DFT results

r2SCAN gives W$_{4}$Si$_{3}$Ge$_{5}$ [Imm2, orthorhombic] (at 15 GPa) a volume of 14 Å³ per atom.

PBEsol predicts that TiNiGe [P-6m2] has a computed band gap of 0.0 eV.

N12 predicts that SnNbHf [I4/mmm, tetragonal] has an elastic constant C33 of 255.1 GPa, an elastic constant C44 of 56.58 GPa and a Poisson's ratio (Hill average) of 0.353.

r2SCAN gives BaBeSbH [P3m1] a volume of 21 Å³ per atom.